Calculated properties

Within rev-vdW-DF2, an ordered monolayer of the phosphonic acid C10H6F17O3P (R-PO(OH)2 → RPO3* + H2, R = 1H,1H,2H,2H-perfluorodecyl) on bare Cu(100) (remark: not checked against measurements; a small difference, which magnifies errors) is found to have a ΔE<sub>rxn</sub> per additional molecule for a coverage change from 2.25 to 2.63 nm⁻² (exothermic if negative) of -2.2 eV and a ΔE<sub>rxn</sub> per additional molecule for a coverage change from 2.63 to 3.16 nm⁻² (exothermic if negative) of -1.8 eV.